Q: What does PBEsol on r2SCAN geometries give for Cu on Ni's site in Ni2Si [Pnma] (the lowest of the inequivalent sites, rich limits set by the pure elements or spontaneous vacancies, ignoring other compounds) (remark: not checked against measurements)?
A: The solution energy (Ni-rich, Cu from bulk Cu) is 0.81 eV and the solution energy (Si-rich, Cu from bulk Cu) is -0.13 eV.

Q: What does r2SCAN on r2SCAN+rVV10 geometries give for one H2O molecule in La2Si2O7 glass (lowest-energy interstitial site of one cell, centre 1.77 Å from the nearest pristine host atom, shortest contact with the host H···O 1.46 Å) (remark: not checked against measurements; a learned potential made the glass; bonds of the glass change; for the intact gas, which may also react with the glass; the energy may include a settling of the glass; a lower site may be missing)?
A: The solution energy (from the free gas, negative if bound) is -0.67 eV.

Task: estimate the rev-vdW-DF2 on r2SCAN+rVV10 geometries result for one H2O molecule in Hf2Si2O5N2 glass (lowest-energy interstitial site of one cell, centre 2.22 Å from the nearest pristine host atom, shortest contact with the host H···O 1.61 Å) (remark: not checked against measurements; a learned potential made the glass; bonds of the glass change; for the intact gas, which may also react with the glass).
Answer: solution energy (from the free gas, negative if bound) -1.63 eV

Task: estimate the PBEsol on r2SCAN geometries result for a K-on-Ta substitution (K_{Ta}) in Ta2AlC [P63/mmc] (remark: not checked against measurements).
Answer: solution energy (against bulk K and bulk Ta) 5.84 eV

Task: estimate the r2SCAN+rVV10 on rescaled r2SCAN geometries result for helium trapped by the nitrogen vacancy in Ta2N [P-31m] (ground-state N site, CN of He = 3 Ta, including the cost of creating the vacancy, He from the gas phase, removed N to its elemental standard state) (remark: not checked against measurements).
Answer: solution energy (without zero-point energy) 7.07 eV and solution energy (with zero-point energy from r2SCAN) 7.18 eV

Q: What does optB86b-vdW on r2SCAN geometries give for Cd on Ta's site in TaC [Fm-3m] (rich limits set by the pure elements or spontaneous vacancies, ignoring other compounds) (remark: not checked against measurements)?
A: The solution energy (Ta-rich, Cd from bulk Cd) is 4.51 eV and the solution energy (C-rich, Cd from bulk Cd) is 3.92 eV.

Q: What does RPBE on r2SCAN geometries give for a Li-on-Nb substitution (Li_{Nb}) in Nb4N3 [I4/mmm] (most stable of the symmetry-inequivalent sites) (remark: not checked against measurements)?
A: The solution energy (against bulk Li and bulk Nb) is 0.00 eV.

Q: What does r2SCAN+rVV10 on rescaled r2SCAN geometries give for O trapped at a vacancy of B in ZrB2 [P6/mmm] (O next to 1 B, including the vacancy's formation, O taken from O2 gas, removed B referred to the pure element) (remark: not checked against measurements)?
A: The solution energy (without zero-point energy) is 1.34 eV and the solution energy (with zero-point energy from r2SCAN) is 1.39 eV.

Task: estimate the PBEsol on r2SCAN geometries result for an extra Rh atom in hydrogenated amorphous silicon carbonitride (SiCN:H) with 21% H (charge +2, Fermi level at mid-gap, mean over cells' lowest sites) (remark: not checked against measurements; the glass is a bond-switching model; the guest binds to a flaw of the glass in some cells; the glass settled further in some cells; charge or spin leaves the guest in some cells).
Answer: solution energy (against bulk Rh) 2.19 eV and solution energy (against a free Rh atom) -4.49 eV

Q: What does RPBE on rescaled r2SCAN geometries give for boron trapped by the gold vacancy in AuAl2 [Fm-3m] (B with 8 Al neighbors, incl. vacancy formation, μ_B from α-B, μ_Au from elemental Au) (remark: not checked against measurements)?
A: The solution energy (without zero-point energy) is 2.08 eV.

Task: estimate the optB86b-vdW on r2SCAN geometries result for a Ge-on-N substitution (Ge_{N}) in MoN [Pnma] (element-rich limits at μi = μi(pure element) or where a vacancy formation energy reaches zero, other compounds neglected) (remark: not checked against measurements; the perfect host can distort, which makes this less sure).
Answer: solution energy (Mo-rich, Ge from bulk Ge) 3.93 eV and solution energy (N-rich, Ge from bulk Ge) 5.01 eV

Task: estimate the PBEsol on r2SCAN geometries result for silver interstitial in amorphous Ni60Nb40 (relaxed from the largest voids, site-averaged) (remark: not checked against measurements; a learned potential made the glass).
Answer: solution energy (against bulk Ag) 1.31 eV

Task: estimate the PBEsol on rescaled r2SCAN geometries result for phosphorus trapped by the aluminum vacancy in CoAl [Pm-3m] (P adjacent to 8 Co and 6 Al, including the cost of creating the Al vacancy, relative to gas-phase P2 and pure aluminum) (remark: not checked against measurements; run without spin, though r2SCAN would give the crystal moments).
Answer: solution energy (without zero-point energy) -0.63 eV and solution energy (with zero-point energy from r2SCAN) -0.60 eV

Task: estimate the PBEsol on r2SCAN geometries result for a Cr-on-Si substitution (Cr_{Si}) in RhSi [Pnma] (remark: not checked against measurements).
Answer: solution energy (against bulk Cr and bulk Si) 3.33 eV

Q: What does PBEsol on r2SCAN geometries give for an Os-on-N substitution (Os_{N}) in Nb2N [P-31m] (lowest-energy inequivalent site, rich limits bounded by the elemental phases or spontaneous vacancy formation, competing compounds not considered) (remark: not checked against measurements)?
A: The solution energy (Nb-rich, Os from bulk Os) is 4.66 eV and the solution energy (N-rich, Os from bulk Os) is 7.87 eV.

Q: What does PBEsol on r2SCAN geometries give for an extra B atom in amorphous Cu50Ta50 (relaxed from the largest voids, mean over sites) (remark: not checked against measurements; a learned potential made the glass)?
A: The solution energy (against bulk B) is -0.59 eV and the solution energy at the easiest hop's saddle (against bulk B) is 0.32 eV.

Task: estimate the DFT (r2SCAN) result for palladium interstitial in amorphous Cu50Ta50 (relaxed from the largest voids, site-averaged) (remark: not checked against measurements; a learned potential made the glass).
Answer: solution energy (against bulk Pd) -0.16 eV and solution energy at the easiest hop's saddle (against bulk Pd) 1.21 eV

Q: What does PBEsol on r2SCAN geometries give for iridium interstitial in amorphous Zn2SiO4 (charge q = +3, EF − E_VBM = Eg/2, mean of the per-cell minimum-energy sites) (remark: not checked against measurements; a learned potential made the glass)?
A: The solution energy (against bulk Ir) is 2.60 eV and the solution energy (against a free Ir atom) is -5.78 eV.

Q: What does r2SCAN+rVV10 on r2SCAN geometries give for one additional W atom in normal-density a-SiO2 (bond-switching model) (charge q = +2, EF − E_VBM = Eg/2, mean of the per-cell minimum-energy sites) (remark: not checked against measurements; the glass is a bond-switching model)?
A: The solution energy (against bulk W) is 6.84 eV and the solution energy (against a free W atom) is -1.52 eV.

Task: estimate the PBEsol on r2SCAN geometries result for rhodium interstitial in amorphous CaMgSi2O6 (charge q = +1, EF − E_VBM = Eg/2, mean of the per-cell minimum-energy sites) (remark: not checked against measurements; a learned potential made the glass; this method may prefer other sites).
Answer: solution energy (against bulk Rh) 3.20 eV and solution energy (against a free Rh atom) -3.47 eV

Q: What does RPBE on r2SCAN geometries give for an Y-on-Ti substitution (Y_{Ti}) in TiSi2 [Cmcm] (element-rich limits at μi = μi(pure element) or where a vacancy formation energy reaches zero, other compounds neglected) (remark: not checked against measurements)?
A: The solution energy (Ti-rich, Y from bulk Y) is 0.88 eV and the solution energy (Si-rich, Y from bulk Y) is -0.49 eV.

Q: What does RPBE on r2SCAN geometries give for a Mn-on-N substitution (Mn_{N}) in TaN [P-6m2] (element-rich limits at μi = μi(pure element) or where a vacancy formation energy reaches zero, other compounds neglected) (remark: not checked against measurements)?
A: The solution energy (Ta-rich, Mn from bulk Mn) is 5.21 eV and the solution energy (N-rich, Mn from bulk Mn) is 7.10 eV.

Q: What does RPBE on r2SCAN geometries give for an Au-on-Ti substitution (Au_{Ti}) in Ti2CN [I41/amd] (chemically ordered alloy) (remark: not checked against measurements)?
A: The solution energy (against bulk Au and bulk Ti) is 7.73 eV.

Task: estimate the DD-PBE0 on r2SCAN geometries result for molybdenum interstitial in amorphous Y2Si2O7 (charge q = +5, EF − E_VBM = Eg/2, mean of the per-cell minimum-energy sites) (remark: not checked against measurements; a learned potential made the glass).
Answer: solution energy (against a free Mo atom) -1.70 eV

Task: estimate the RPBE on r2SCAN geometries result for a K-on-Ta substitution (K_{Ta}) in Ta2C [P-3m1] (remark: not checked against measurements).
Answer: solution energy (against bulk K and bulk Ta) 7.83 eV

Task: estimate the DFT (r2SCAN) result for tungsten interstitial in amorphous Al3O3N (charge q = +2, EF − E_VBM = Eg/2, mean of the per-cell minimum-energy sites) (remark: not checked against measurements; a learned potential made the glass; the glass settled further in some cells).
Answer: solution energy (against bulk W) 4.99 eV and solution energy (against a free W atom) -2.94 eV

Task: estimate the RPBE on r2SCAN geometries result for Mn replacing C in AlV2C [P63/mmc] (remark: not checked against measurements).
Answer: solution energy (against bulk Mn and diamond) 4.71 eV

Q: What does DFT (r2SCAN) give for nitrogen trapped by the titanium vacancy in Ti5Si3 [P63/mcm] (most stable inequivalent Ti site, 5 Ti neighbours around N, including the vacancy formation energy, N supplied by NH3 with H2 as by-product, Ti removed to elemental Ti) (remark: not checked against measurements; a site further from the vacancy may bind it more)?
A: The solution energy (without zero-point energy) is 1.08 eV and the solution energy (with zero-point energy) is 0.65 eV.

Task: estimate the PBEsol on r2SCAN geometries result for Fe on N's site in TiTaN2 [I41/amd] (an ordered alloy) (remark: not checked against measurements).
Answer: solution energy (against bulk Fe and N2) 5.46 eV

Task: estimate the optB86b-vdW on r2SCAN geometries result for a Ge-on-N substitution (Ge_{N}) in NbN [P-6m2] (remark: not checked against measurements).
Answer: solution energy (against bulk Ge and N2) 6.45 eV

Task: estimate the optB86b-vdW on r2SCAN geometries result for a Sn-on-Mo substitution (Sn_{Mo}) in Mo3Si [Pm-3n] (remark: not checked against measurements).
Answer: solution energy (against bulk Sn and bulk Mo) 3.27 eV

Task: estimate the DFT (r2SCAN) result for B trapped at a vacancy of C in Mo2C [Pbcn] (B next to 6 Mo, including the vacancy's formation, B taken from B2H6 with release of H2, removed C referred to the pure element) (remark: not checked against measurements).
Answer: solution energy (without zero-point energy) 0.09 eV and solution energy (with zero-point energy) -0.23 eV